Q: What does DFT-r2SCAN give for orthorhombic Ta-Ru compound Ta2Ru in #69?
A: The unit cell dimension a is 4.498 angstrom, the unit cell dimension b is 4.500 angstrom, the c is 9.763 angstrom, the density ρ is 15.56 g/cm^3, the average nearest-neighbour interatomic distance is 2.755 angstrom and the average nearest-neighbor distance around Ta (CN = 14) is 2.964 angstrom.

Task: estimate the DFT-PBEsol result for substitutional Mg on the Sc site in hexagonal Sc-Mn-Fe compound Sc2Mn3Fe in #194 (1 in 12).
Answer: unit cell dimension a 4.750 angstrom, c 8.117 angstrom, avg. dopant–NN distance (16 neighbors) 2.848 angstrom and relative variation of the volume per atom -0.363 %

Task: estimate the MACE-MPA-0 (machine-learned potential) result for a neutral vacancy on the As sublattice in tetragonal magnesium gold arsenide (MgAu5As) in #123 (28-atom cell, from the pure elements).
Answer: energy of formation 0.24 eV

Task: estimate the DFT-PBEsol result for an orthorhombic Ir-Co compound IrCo(001) slab in #62 (10.3 Å film).
Answer: WF 4.92 eV

Q: What does DFT (LDA) give for monoclinic In5AlN3As3 in #8?
A: The electronic density of states near the Fermi level (within about 0.4 eV) is 0.069 states/eV per atom.

Q: What does DFT-r2SCAN give for an orthorhombic V-Mo compound VMo3(010) slab in #71 (6.5 Å film) (remark: doubtful)?
A: The electronic density of states near the Fermi level (within about 0.2 eV) is 1.079 states/eV per atom.

Q: What does DFT (LDA) give for substitutional Si on the Zn site in chalcopyrite zinc germanium arsenide (1 in 16)?
A: The computed highest occupied to lowest unoccupied eigenvalue gap is 0.000 eV.

Q: What does DFT-HSE06 give for substitutional Bi on the Sb site (site 8 of 8) in monoclinic ordered In0.125Ga0.875Sb in #8 (1 in 24)?
A: The energy of substitution is 0.44 eV.